Calculated properties

r2SCAN meta-GGA gives Mn2NiGe (F-43m) a number of electrons in occupied 4p states per Ge atom of 3.5 and an occupied Ge 4p band center relative to the Fermi level of -4.41 eV. r²SCAN+rVV10 predicts that Bi3Se4Br (C2/m, no. 12) has a number of electrons in occupied 6s states per Bi atom of 1.9, an occupied Bi 6s band center relative to the valence band maximum of -10.22 eV, a number of electrons in occupied 6p states per Bi atom of 2.3, a number of electrons in occupied 4p states per Se atom of 4.5, an occupied Se 4p band center relative to the valence band maximum of -2.10 eV and a number of electrons in occupied 4p states per Br atom of 5.5.